crystal; case; theory; remark; result
gas-phase ligand exchange Cu(dmap)2 + SiH2Cl2 → CuH(dmap) + SiHCl2OCH(CH2N(CH3)2)(CH3); dmap: 1-dimethylamino-2-propoxide; transition-state theory with Eckart tunneling on PBE0-D3(BJ)//ωB97X-D3(BJ); "not checked against measurements; overstated, as the saddle lies below the reactants"; "log10 rate constant (cm3 molecule-1 s-1, 100 °C, high-P limit) -11.5; log10 rate constant (cm3 molecule-1 s-1, 200 °C, high-P limit) -12.5; log10 rate constant (cm3 molecule-1 s-1, 300 °C, high-P limit) -13.2; log10 rate constant (cm3 molecule-1 s-1, 400 °C, high-P limit) -13.7"
gas-phase formation of Ru(OH)2Cl2 and HCl from Ru(OH)Cl3 and H2O by protonolysis; -; transition-state theory with Eckart tunneling on PW6B95-D3(BJ)//ωB97X-D3(BJ); the same calculation in ωB97M-V missed its lab check on rates; "log10 rate constant (cm3 molecule-1 s-1, 100 °C, high-P limit) -15.7; log10 rate constant (cm3 molecule-1 s-1, 200 °C, high-P limit) -15.3; log10 rate constant (cm3 molecule-1 s-1, 300 °C, high-P limit) -14.9; log10 rate constant (cm3 molecule-1 s-1, 400 °C, high-P limit) -14.7"
gas-phase formation of W(OOH)Cl4 and HCl from WCl5 and H2O2 by protonolysis; -; transition-state theory with Eckart tunneling on ωB97M-V//ωB97X-D3(BJ); "this method missed its lab check on rates; strong spin-orbit coupling is left out"; "log10 rate constant (cm3 molecule-1 s-1, 100 °C, high-P limit) -16.1; log10 rate constant (cm3 molecule-1 s-1, 200 °C, high-P limit) -15.6; log10 rate constant (cm3 molecule-1 s-1, 300 °C, high-P limit) -15.3; log10 rate constant (cm3 molecule-1 s-1, 400 °C, high-P limit) -15.1"
gas-phase insertion Pt(CH3)3Cp + SiF2 → Pt(SiF2CH3)(CH3)2Cp; -; transition-state theory with Eckart tunneling on PBE0-D3(BJ)//ωB97X-D3(BJ); "the same calculation in ωB97M-V missed its lab check on rates; spin-contaminated; may be far slower at low pressure"; "log10 rate constant (cm3 molecule-1 s-1, 100 °C, high-P limit) -23.9; log10 rate constant (cm3 molecule-1 s-1, 200 °C, high-P limit) -22.0; log10 rate constant (cm3 molecule-1 s-1, 300 °C, high-P limit) -20.7; log10 rate constant (cm3 molecule-1 s-1, 400 °C, high-P limit) -19.8"
the gas-phase ligand exchange SiH3I + AlH3 → SiH4 + AlH2I; -; transition-state theory with Eckart tunneling on ωB97M-V//ωB97X-D3(BJ); not checked against measurements; "log10 rate constant (cm3 molecule-1 s-1, 100 °C, high-P limit) -14.4; log10 rate constant (cm3 molecule-1 s-1, 200 °C, high-P limit) -14.0; log10 rate constant (cm3 molecule-1 s-1, 300 °C, high-P limit) -13.7; log10 rate constant (cm3 molecule-1 s-1, 400 °C, high-P limit) -13.5"
the gas-phase protolysis Ni(CH2CHCH2)Cp + (CH3)3CNH2 → Ni((CH3)3CNH)Cp + CH3CHCH2; -; transition-state theory with Eckart tunneling on PBE0-D3(BJ)//ωB97X-D3(BJ); "the same calculation in ωB97M-V missed its lab check on rates; needs a change of spin, so may be far slower"; "log10 k_HPL (triplet pathway, T = 100 °C, k in cm³/molecule/s) -24.6; log10 k_HPL (triplet pathway, T = 200 °C, k in cm³/molecule/s) -22.6; log10 k_HPL (triplet pathway, T = 300 °C, k in cm³/molecule/s) -21.2; log10 k_HPL (triplet pathway, T = 400 °C, k in cm³/molecule/s) -20.2"
gas-phase ligand-exchange reaction TaH(CH3)2Cl2 + SiH4 → TaH2(CH3)Cl2 + SiH3CH3; -; transition-state theory with Eckart tunneling on PBE0-D3(BJ)//ωB97X-D3(BJ); not checked against measurements; "log10 rate constant (cm3 molecule-1 s-1, 100 °C, high-P limit) -26.1; log10 rate constant (cm3 molecule-1 s-1, 200 °C, high-P limit) -23.6; log10 rate constant (cm3 molecule-1 s-1, 300 °C, high-P limit) -22.0; log10 rate constant (cm3 molecule-1 s-1, 400 °C, high-P limit) -20.8"
gas-phase ligand-exchange reaction BBr3 + SiH(CH3)3 → BHBr2 + SiBr(CH3)3; -; transition-state theory with Eckart tunneling on r²SCAN-D4//ωB97X-D3(BJ); not checked against measurements; "log10 rate constant (cm3 molecule-1 s-1, 100 °C, high-P limit) -20.7; log10 rate constant (cm3 molecule-1 s-1, 200 °C, high-P limit) -19.4; log10 rate constant (cm3 molecule-1 s-1, 300 °C, high-P limit) -18.6; log10 rate constant (cm3 molecule-1 s-1, 400 °C, high-P limit) -18.0"
gas-phase formation of WF4I2 and HF from WF5I and HI by protonolysis; -; transition-state theory with Eckart tunneling on PBE0-D3(BJ)//ωB97X-D3(BJ); "the same calculation in ωB97M-V missed its lab check on rates; part of the path wasn't followed, so the barrier may be higher"; "log10 rate constant (cm3 molecule-1 s-1, 100 °C, high-P limit) -27.4; log10 rate constant (cm3 molecule-1 s-1, 200 °C, high-P limit) -24.5; log10 rate constant (cm3 molecule-1 s-1, 300 °C, high-P limit) -22.6; log10 rate constant (cm3 molecule-1 s-1, 400 °C, high-P limit) -21.2"
gas-phase oxidative addition TaHCp2 + HF → TaH2Cp2F; -; transition-state theory with Eckart tunneling on PW6B95-D3(BJ)//ωB97X-D3(BJ); "the same calculation in ωB97M-V missed its lab check on rates; needs a change of spin, so may be far slower; overstated, as the saddle lies below the reactants; may be far slower at low pressure; a path in another spin may be far faster; strong spin-orbit coupling is left out"; "log10 of the high-pressure rate constant k∞ (cm³ molecule⁻¹ s⁻¹) on the singlet potential energy surface at T = 100 °C -10.8; log10 of the high-pressure rate constant k∞ (cm³ molecule⁻¹ s⁻¹) on the singlet potential energy surface at T = 200 °C -11.4; log10 of the high-pressure rate constant k∞ (cm³ molecule⁻¹ s⁻¹) on the singlet potential energy surface at T = 300 °C -11.8; log10 of the high-pressure rate constant k∞ (cm³ molecule⁻¹ s⁻¹) on the singlet potential energy surface at T = 400 °C -12.0"
gas-phase protolysis Ni(CH2CHCH2)Cp + CH3C(O)OH → Ni(CH2CHCH2)(CH3C(O)O) + CpH; -; transition-state theory with Eckart tunneling on ωB97M-V//ωB97X-D3(BJ); "this method missed its lab check on rates; part of the path wasn't followed, so the barrier may be higher"; "log10 rate constant (cm3 molecule-1 s-1, 100 °C, high-P limit) -23.7; log10 rate constant (cm3 molecule-1 s-1, 200 °C, high-P limit) -22.0; log10 rate constant (cm3 molecule-1 s-1, 300 °C, high-P limit) -20.8; log10 rate constant (cm3 molecule-1 s-1, 400 °C, high-P limit) -19.9"
gas-phase ligand exchange Hf(N(CH3)2)3Cp + BH3 → HfH(N(CH3)2)2Cp + BH2N(CH3)2; -; transition-state theory with Eckart tunneling on r²SCAN-D4//ωB97X-D3(BJ); "not checked against measurements; in ωB97M-V at 300 °C it's limited by collisions, so only an upper bound; overstated, as the saddle lies below the reactants"; "log10 rate constant (cm3 molecule-1 s-1, 100 °C, high-P limit) -9.2; log10 rate constant (cm3 molecule-1 s-1, 200 °C, high-P limit) -9.2; log10 rate constant (cm3 molecule-1 s-1, 300 °C, high-P limit) -9.1; log10 rate constant (cm3 molecule-1 s-1, 400 °C, high-P limit) -9.1"
IrCl3 + SiH2Cl2 → Ir(SiHCl2)Cl2 + HCl (silylation, gas phase); -; transition-state theory with Eckart tunneling on PBE0-D3(BJ)//ωB97X-D3(BJ); "not checked against measurements; overstated, as the saddle lies below the reactants; strong spin-orbit coupling is left out"; "log10 rate constant (cm3 molecule-1 s-1, 100 °C, high-P limit) -9.6; log10 rate constant (cm3 molecule-1 s-1, 200 °C, high-P limit) -9.5; log10 rate constant (cm3 molecule-1 s-1, 300 °C, high-P limit) -9.6; log10 rate constant (cm3 molecule-1 s-1, 400 °C, high-P limit) -9.8"
the gas-phase insertion RuCl2(CO)3 + SiF2 → Ru(SiClF2)Cl(CO)3; -; transition-state theory with Eckart tunneling on r²SCAN-D4//ωB97X-D3(BJ) (ωB97X-V for some structures); "the same calculation in ωB97M-V missed its lab check on rates; in ωB97M-V at 300 °C it's limited by collisions, so only an upper bound; part of the path wasn't followed, so the barrier may be higher; overstated, as the saddle lies below the reactants; may be far slower at low pressure"; "log10 rate constant (cm3 molecule-1 s-1, 100 °C, high-P limit) -9.5; log10 rate constant (cm3 molecule-1 s-1, 200 °C, high-P limit) -9.5; log10 rate constant (cm3 molecule-1 s-1, 300 °C, high-P limit) -9.4; log10 rate constant (cm3 molecule-1 s-1, 400 °C, high-P limit) -9.4"
gas-phase reaction Hf(MeCp)2(CH3)2 + Si(O)(OSiH3)2 → Hf(OSi(OSiH3)2(cyclo[C(CH3)CHCHCHCH]))(MeCp)(CH3)2; "second reactant: a molecular model of a silanone, which is an Si=O; surface modeled: silica"; transition-state theory with Eckart tunneling on ωB97M-V//ωB97X-D3(BJ); "not checked against measurements; a lower saddle may exist"; "log10 rate constant (cm3 molecule-1 s-1, 100 °C, high-P limit) -20.7; log10 rate constant (cm3 molecule-1 s-1, 200 °C, high-P limit) -20.1; log10 rate constant (cm3 molecule-1 s-1, 300 °C, high-P limit) -19.7; log10 rate constant (cm3 molecule-1 s-1, 400 °C, high-P limit) -19.4"
gas-phase reaction Mo(MeCp)(CO)(NO) + Si(OH)(OSiH3)3 → MoH(OSi(OSiH3)3)(MeCp)(CO)(NO); "second reactant: a molecular model of a lone silanol; surface modeled: silica"; transition-state theory with Eckart tunneling on ωB97M-V//ωB97X-D3(BJ); "not checked against measurements; overstated, as the saddle lies below the reactants"; "log10 rate constant (cm3 molecule-1 s-1, 100 °C, high-P limit) -14.1; log10 rate constant (cm3 molecule-1 s-1, 200 °C, high-P limit) -14.9; log10 rate constant (cm3 molecule-1 s-1, 300 °C, high-P limit) -15.4; log10 rate constant (cm3 molecule-1 s-1, 400 °C, high-P limit) -15.7"
the gas-phase insertion Ti(CH3)Cl3 + SiF2 → Ti(SiClF2)(CH3)Cl2; -; transition-state theory with Eckart tunneling on PW6B95-D3(BJ)//ωB97X-D3(BJ); "the same calculation in ωB97M-V missed its lab check on rates; overstated, as the saddle lies below the reactants; may be far slower at low pressure"; "log10 rate constant (cm3 molecule-1 s-1, 100 °C, high-P limit) -14.0; log10 rate constant (cm3 molecule-1 s-1, 200 °C, high-P limit) -14.2; log10 rate constant (cm3 molecule-1 s-1, 300 °C, high-P limit) -14.2; log10 rate constant (cm3 molecule-1 s-1, 400 °C, high-P limit) -14.3"
the gas-phase protolysis CrO2Cl2 + HI → CrO2ClI + HCl; -; transition-state theory with Eckart tunneling on PW6B95-D3(BJ)//ωB97X-D3(BJ); the same calculation in ωB97M-V missed its lab check on rates; "log10 rate constant (cm3 molecule-1 s-1, 100 °C, high-P limit) -23.5; log10 rate constant (cm3 molecule-1 s-1, 200 °C, high-P limit) -21.3; log10 rate constant (cm3 molecule-1 s-1, 300 °C, high-P limit) -19.8; log10 rate constant (cm3 molecule-1 s-1, 400 °C, high-P limit) -18.8"
the gas-phase protolysis WOCl4 + CH3C(O)OH → WO(CH3C(O)O)Cl3 + HCl; -; transition-state theory with Eckart tunneling on PBE0-D3(BJ)//ωB97X-D3(BJ); "the same calculation in ωB97M-V missed its lab check on rates; overstated, as the saddle lies below the reactants"; "log10 rate constant (cm3 molecule-1 s-1, 100 °C, high-P limit) -13.4; log10 rate constant (cm3 molecule-1 s-1, 200 °C, high-P limit) -13.6; log10 rate constant (cm3 molecule-1 s-1, 300 °C, high-P limit) -13.7; log10 rate constant (cm3 molecule-1 s-1, 400 °C, high-P limit) -13.8"
gas-phase oxidative addition Rh(hfac)(CO) + CH3CH2I → Rh(C2H5)(hfac)I(CO), hfac = 1,1,1,5,5,5-hexafluoropentane-2,4-dionate; hfac: hexafluoroacetylacetonate; transition-state theory with Eckart tunneling on PBE0-D3(BJ)//ωB97X-D3(BJ); "the same calculation in ωB97M-V missed its lab check on rates; overstated, as the saddle lies below the reactants; may be far slower at low pressure; backside and radical paths weren't searched"; "log10 rate constant (cm3 molecule-1 s-1, 100 °C, high-P limit) -9.7; log10 rate constant (cm3 molecule-1 s-1, 200 °C, high-P limit) -10.5; log10 rate constant (cm3 molecule-1 s-1, 300 °C, high-P limit) -11.3; log10 rate constant (cm3 molecule-1 s-1, 400 °C, high-P limit) -11.9"
gas-phase formation of Ta(CH3)3ClI and HCl from Ta(CH3)3Cl2 and HI by protonolysis; -; transition-state theory with Eckart tunneling on PBE0-D3(BJ)//ωB97X-D3(BJ); the same calculation in ωB97M-V missed its lab check on rates; "log10 rate constant (cm3 molecule-1 s-1, 100 °C, high-P limit) -21.4; log10 rate constant (cm3 molecule-1 s-1, 200 °C, high-P limit) -19.7; log10 rate constant (cm3 molecule-1 s-1, 300 °C, high-P limit) -18.5; log10 rate constant (cm3 molecule-1 s-1, 400 °C, high-P limit) -17.7"
abstraction reaction RhH(PF3)4 + H → Rh(PF3)4 + H2 in the gas phase; -; transition-state theory with Eckart tunneling on r²SCAN-D4//ωB97X-D3(BJ); not checked against measurements; "log10 rate constant (cm3 molecule-1 s-1, 100 °C, high-P limit) -9.0; log10 rate constant (cm3 molecule-1 s-1, 200 °C, high-P limit) -9.2; log10 rate constant (cm3 molecule-1 s-1, 300 °C, high-P limit) -9.4; log10 rate constant (cm3 molecule-1 s-1, 400 °C, high-P limit) -9.5"
the gas-phase oxidative addition Ru(Me-amd)2(CO) + SiH2Cl2 → Ru(Me-amd)2(SiH2Cl)Cl(CO); Me-amd: N,N'-dimethylacetamidinate; transition-state theory with Eckart tunneling on PBE0-D3(BJ)//ωB97X-D3(BJ); "the same calculation in ωB97M-V missed its lab check on rates; overstated, as the saddle lies below the reactants; may be far slower at low pressure; the pair may be trapped as a complex"; "log10 rate constant (cm3 molecule-1 s-1, 100 °C, high-P limit) -15.6; log10 rate constant (cm3 molecule-1 s-1, 200 °C, high-P limit) -15.7; log10 rate constant (cm3 molecule-1 s-1, 300 °C, high-P limit) -15.8; log10 rate constant (cm3 molecule-1 s-1, 400 °C, high-P limit) -15.8"
the gas-phase protolysis RhCl3 + HN(CH3)2 → Rh(N(CH3)2)Cl2 + HCl; -; transition-state theory with Eckart tunneling on PW6B95-D3(BJ)//ωB97X-D3(BJ); "the same calculation in ωB97M-V missed its lab check on rates; a ground state's spin is unsure; needs a change of spin, so may be far slower; overstated, as the saddle lies below the reactants; the pair may be trapped as a complex"; "log10 of the high-pressure rate constant k∞ (cm³ molecule⁻¹ s⁻¹) on the singlet potential energy surface at T = 100 °C -9.7; log10 of the high-pressure rate constant k∞ (cm³ molecule⁻¹ s⁻¹) on the singlet potential energy surface at T = 200 °C -10.4; log10 of the high-pressure rate constant k∞ (cm³ molecule⁻¹ s⁻¹) on the singlet potential energy surface at T = 300 °C -11.0; log10 of the high-pressure rate constant k∞ (cm³ molecule⁻¹ s⁻¹) on the singlet potential energy surface at T = 400 °C -11.4"